Computed values

Crystal & Case & Method & Remark & Result \\
\hline
Rh(001)/P4mm-BaTiO3(001)/Rh(001) junction in short circuit & 17 cation planes thick, ending in BaO, fcc Rh strained to fit the film, abrupt single-domain model & r²SCAN+rVV10 & the same calculation in HSE06 missed its lab check & electron SBH at the interface on the tail side of the polarization vector 0.36 eV; electron Schottky barrier height with polarization pointing toward the interface 0.73 eV; φ_Bp at the interface where P points from the electrode into the film 1.87 eV; Φ_p (P pointing toward the interface) 1.50 eV \\
amorphous InGaZnO4 with 6.9 OH groups/nm² & surface Ga atom (bonded to 5 O; 4.4 Å below the adsorbate-free surface's top heavy atom) beside intact adsorbed BCl3, surface concentration Γ = 0.86 nm⁻² & PBEsol ΔSCF on r²SCAN+rVV10 geometries & its lab check passed, but had no case like this; one small patch, and a learned potential made the glass; the surface is metastable, as it has a lower form; a bond of the surface opens & E_B(Ga 2p3/2) − E_B(substrate Ga 2p3/2) 0.21 eV \\
splitting of surface-bound HCN into surface-bound CH and one nitrogen adatom on the hafnium/nitrogen-terminated (100) face of HfN & - & RPBE//rev-vdW-DF2 & the program warned about an electronic state; a much lower path may exist & intrinsic activation energy of the surface step, from the adsorbed reactant 2.73 eV; saddle-point energy with respect to the gaseous reactant 1.44 eV \\
HNEtMe adsorbed on fluorinated monoclinic HfO2(-111), with 18.3 F per nm² & adsorbed as the whole molecule, 0.76 per square nanometre & RPBE-D3//r²SCAN+rVV10 & not checked against measurements; the surface is metastable, as it has a lower form; a bond of the surface opens & E_ad (negative values indicate attraction to the surface) -1.50 eV \\
parallel-stacked bilayer BN (Ab Bc registry) & 0.5 GPa pressure applied perpendicular to the layers, first letter is the lowest site, anion sites in capitals & rev-vdW-DF2 & not checked against measurements & dipole potential step (upper vacuum relative to lower vacuum) 149.7 mV; in-plane rigid-layer mode frequency 37.4 cm-1; layer-breathing phonon frequency with the layers treated as rigid 93.5 cm-1; difference in mean electrostatic potential at the atomic sites (upper layer minus lower) 145.3 mV \\
interstitial H in a stack of amorphous HfO2 sandwiched between TiN(001) electrodes & 1.6 Å from the outermost electrode layer at interface 1, areal density 8.6×10¹³ cm⁻² & LAK & one site in one model; includes a wider rearrangement of the stack; not checked against measurements & formation energy at the metal gate Fermi level, chemical potential from H2 molecules -0.82 eV \\
rhodium–thallium neutral-atom pair in isolation & lowest-energy spin-unrestricted solution found & scalar-relativistic r²SCAN & - & number of excess majority-spin electrons at a distance of 0.4 Å 2; number of excess majority-spin electrons at a distance of 0.45 Å 2; number of excess majority-spin electrons at a distance of 0.6 Å 0.00; number of excess majority-spin electrons at a distance of 0.7 Å 0.00; number of excess majority-spin electrons at a distance of 0.8 Å 0.00; number of excess majority-spin electrons at a distance of 0.9 Å 0.00 \\
a free-standing (0001) film of 4 cation layers cut from wurtzite (P63mc) AlN & 2×2 cell, with 3 × (F⁻ added on the positive face and H⁺ added on the negative face) per 33 Å² cell & one-shot HSE06 on r²SCAN+rVV10 orbitals and geometries & not checked against measurements; sensitive to the arrangement of H; the k-mesh can miss a band edge & IE (positive polar face) 9.80 eV; IE of the P⁻ face 4.94 eV; E_vac − E_CBM at the positive polar face 5.68 eV; P− surface electron affinity 0.81 eV; calculated bandgap energy (counting any surface states) 4.13 eV \\
Y-O bond scission by aqueous HF2⁻ in Y(OH)2(H2O)-OSi(OH)3 (a model cluster for Y silicate) & 3 additional explicit H₂O, etchant at 1 mol L⁻¹, path starting with binding of the new group at the metal center & ωB97M-V/C-PCM//B3LYP-D4 & this method missed its lab check; includes the metal's uptake of water; the metal may hold too few waters; forms with a further bridge, which can be much lower, were left out & ΔG of INT3 vs. separated reactants (bond intact, new ligand other than H2O on the metal, 25 °C) -137.9 kJ mol⁻¹; relative Gibbs energy of TS4 (Y-O bond breaking, 25 °C, separated reactants set to zero) -93.0 kJ mol⁻¹; Gibbs energy ΔG of the post-reactive complex relative to the reactants at infinite separation (25 °C) -93.4 kJ mol⁻¹ \\
reaction Ni(CH3N(CH2)CH2CH(CH3)O)(dmap)* → Ni(dmap)* + CH3N(CH2)CH2CH(CH3)O* on Ni-terminated δ-Ni2Si(100) (axes b < a < c) & dmap: 1-dimethylamino-2-propoxide & harmonic transition-state theory on rev-vdW-DF2 & this method missed its lab check on barriers; the saddle has no imaginary mode on a rigid slab & log10 k_f(200 °C) in s⁻¹ 5.0; log10 k_f(300 °C) in s⁻¹ 6.5; log10 k_f(400 °C) in s⁻¹ 7.5; log10 k_b (s⁻¹ per site, unit coverages) at 300 °C -1.2 \\
silver–lead neutral-atom pair in isolation & collision: head-on, energy: CM frame, electronic state: lowest found & scalar-relativistic Hartree-Fock & not checked against measurements & distance of closest approach at 300 eV 1.024 angstrom; distance of closest approach at 1000 eV 0.765 angstrom; distance of closest approach at 3000 eV 0.562 angstrom \\
EtCp–SiCl2 bond cleavage in adsorbed cyclo[C(CH2CH3)(SiCl2)CHCHCHCH] on Si-terminated CoSi2(111) (both fragments adsorbed) & - & harmonic transition-state theory on r²SCAN+rVV10//rev-vdW-DF2 & the same calculation in rev-vdW-DF2 missed its lab check on barriers & log10 k_f(200 °C) in s⁻¹ 4.6; log10 k_f(300 °C) in s⁻¹ 6.2; log10 k_f(400 °C) in s⁻¹ 7.4; log10 k_b (s⁻¹ per site, unit coverages) at 300 °C 2.6 \\
a shorted capacitor of polar (Pca21) Hf0.5Zr0.5O2 (001) between W(110) electrodes & 8 cation planes thick, ordered alloy, bcc W strained to fit the film, abrupt single-domain model, polarization counted from cubic fluorite, with W in place of all the outermost cations and 1 O added for each outermost cation at its top interface & spin-polarized r²SCAN+rVV10 on geometries relaxed without spin & not checked against measurements & energy difference between the two polarisation directions (upward minus downward) -0.38 J/m2 \\
gas-phase dissociation Ti(OtBu)3⁻ → Ti(OtBu)2 + OtBu⁻ & - & ωB97M-V//ωB97X-D3(BJ) & not checked against measurements & dissociation energy D_0 3.15 eV \\
reaction Ru(dmbd)(CO)3* → Ru(CO)3* + dmbd* on Ru/Si-terminated CsCl-type RuSi(110) & dmbd: 2,3-dimethylbutadiene & RPBE//rev-vdW-DF2 & the path may rise further; only an estimate, as no saddle converged; the reactant is unbound in this method, so this means little & intrinsic activation energy of the surface step, from the adsorbed reactant 0.79 eV \\
amorphous mixed oxide of indium, gallium and zinc in the atomic proportions 1:2:1 & O atom (bonded to 2 In and 1 Ga; 3.93 Å from the defect) at interstitial H (charge -1; as a hydroxyl; nearest metals Ga at 2.3 Å, In at 2.5 Å, Ga at 2.6 Å, In at 2.8 Å and Ga at 2.9 Å) & LAK on r²SCAN geometries & such values missed their lab check; a learned potential made the glass; it may ionize in a larger cell; metals trap two of the electrons, and in HSE06 such forms are almost never as stable as charge +1; includes a lasting rearrangement of the glass & oxygen-17 quadrupolar coupling C_Q 4.27 MHz \\